Au2InSn (Pm) / DFT-r2SCAN / unscreened free-carrier plasma energy ħω_p: 7.69 eV / lowest principal unscreened plasma frequency: 7.02 eV / energy of the lowest-lying plasmon: 11.40 eV / Q_LSP (−ε′/ε″) at 633 nm: 1.4 / fraction of incident sunlight absorbed by an opaque specimen: 18 % / visible light transmission (VLT) through a 10 nm film: 19 %
La2Rh3ZnAs4 (P-4m2) / DFT-r2SCAN / unscreened free-carrier plasma energy ħω_p: 3.91 eV / lowest principal unscreened plasma frequency: 2.74 eV / energy of the lowest-lying plasmon: 16.22 eV / fraction of incident sunlight absorbed by an opaque specimen: 49 % / visible light transmission (VLT) through a 10 nm film: 32 % / hyperbolic bandwidth: 0.00 eV
Ti₄MnCo (P4/mmm, No. 123) / DFT-r2SCAN / unscreened free-carrier plasma energy ħω_p: 4.02 eV / lowest principal unscreened plasma frequency: 3.02 eV / energy of the lowest-lying plasmon: 16.35 eV / fraction of incident sunlight absorbed by an opaque specimen: 43 % / visible light transmission (VLT) through a 10 nm film: 20 % / hyperbolic bandwidth: 0.00 eV
CaNi₄In (F4̄3m, No. 216) / DFT-r2SCAN / unscreened free-carrier plasma energy ħω_p: 3.45 eV / energy of the lowest-lying plasmon: 9.43 eV / Q_LSP (−ε′/ε″) at 633 nm: 0.91 / fraction of incident sunlight absorbed by an opaque specimen: 36 % / visible light transmission (VLT) through a 10 nm film: 36 % / ⟨ε2^inter⟩ (800–2500 nm): 55
Ag4Ge2Te5 (R-3m) / r²SCAN+rVV10 / unscreened free-carrier plasma energy ħω_p: 2.54 eV / lowest principal unscreened plasma frequency: 1.37 eV / energy of the lowest-lying plasmon: 4.56 eV / transparency window width above the plasmon energy: 0.00 eV / fraction of incident sunlight absorbed by an opaque specimen: 46 % / visible light transmission (VLT) through a 10 nm film: 16 %
Mg₅Cu₄Ag (P4/mmm, No. 123) / DFT-r2SCAN / unscreened free-carrier plasma energy ħω_p: 8.25 eV / lowest principal unscreened plasma frequency: 7.93 eV / energy of the lowest-lying plasmon: 11.52 eV / Q_LSP (−ε′/ε″) at 633 nm: 0.81 / fraction of incident sunlight absorbed by an opaque specimen: 18 % / visible light transmission (VLT) through a 10 nm film: 21 %
CeRuPO (P4/nmm) / DFT-r2SCAN / unscreened free-carrier plasma energy ħω_p: 1.85 eV / lowest principal unscreened plasma frequency: 0.89 eV / energy of the lowest-lying plasmon: 16.48 eV / fraction of incident sunlight absorbed by an opaque specimen: 58 % / visible light transmission (VLT) through a 10 nm film: 40 % / hyperbolic bandwidth: 0.00 eV
Rh₆In₅Ga (Cmmm, No. 65) / DFT-r2SCAN / unscreened free-carrier plasma energy ħω_p: 4.72 eV / lowest principal unscreened plasma frequency: 4.62 eV / energy of the lowest-lying plasmon: 12.99 eV / fraction of incident sunlight absorbed by an opaque specimen: 47 % / visible light transmission (VLT) through a 10 nm film: 31 % / hyperbolic bandwidth: 0.00 eV
Y₂Ni₄CuAs₃ (P4̄m2, No. 115) / DFT-r2SCAN / unscreened free-carrier plasma energy ħω_p: 3.64 eV / lowest principal unscreened plasma frequency: 2.55 eV / energy of the lowest-lying plasmon: 16.86 eV / Q_LSP (−ε′/ε″) at 633 nm: 0.04 / fraction of incident sunlight absorbed by an opaque specimen: 47 % / visible light transmission (VLT) through a 10 nm film: 35 %
ScTiRu₂ (Fm3̄m, No. 225) / DFT-r2SCAN / unscreened free-carrier plasma energy ħω_p: 6.22 eV / energy of the lowest-lying plasmon: 11.22 eV / fraction of incident sunlight absorbed by an opaque specimen: 43 % / visible light transmission (VLT) through a 10 nm film: 18 % / ⟨ε2^inter⟩ (800–2500 nm): 9.5
Sr2CuIn7 (P-4m2) / DFT-r2SCAN / unscreened free-carrier plasma energy ħω_p: 4.35 eV / lowest principal unscreened plasma frequency: 2.14 eV / energy of the lowest-lying plasmon: 11.06 eV / Q_LSP (−ε′/ε″) at 633 nm: 0.21 / fraction of incident sunlight absorbed by an opaque specimen: 38 % / visible light transmission (VLT) through a 10 nm film: 19 %
lithium superoxide (Immm, No. 71) / DFT-r2SCAN / unscreened free-carrier plasma energy ħω_p: 3.39 eV / lowest principal unscreened plasma frequency: 2.16 eV / energy of the lowest-lying plasmon: 5.05 eV / Q_LSP (−ε′/ε″) at 633 nm: 1.1 / fraction of incident sunlight absorbed by an opaque specimen: 57 % / visible light transmission (VLT) through a 10 nm film: 84 %